Calculated properties

CaPd3O4 (Pm-3n), neutral Ca vacancy, 32-atom cell
functional: r²SCAN
average outward breathing displacement of the defect's nearest neighbours: 0.108 Å
largest displacement of a host atom: 0.108 Å

NbWS3Te (No. 156), neutral vacancy on the S sublattice (V_S) (site 3 of 3), 24 atoms per supercell
functional: PBE+D3(BJ)
average outward breathing displacement of the defect's nearest neighbours: -0.036 Å
largest displacement of a host atom: 0.039 Å

InGa3Al2Sb6 (No. 156), neutral vacancy on the Ga sublattice (V_Ga) (site 2 of 3), 36 atoms per supercell
functional: r²SCAN
average outward breathing displacement of the defect's nearest neighbours: -0.263 Å
largest displacement of a host atom: 0.278 Å

chalcopyrite CuGaSe2, neutral antisite Cu on the Se sublattice (Cu_Se), 32 atoms per supercell
functional: PBE
average outward breathing displacement of the defect's nearest neighbours: 0.025 Å
largest displacement of a host atom: 0.302 Å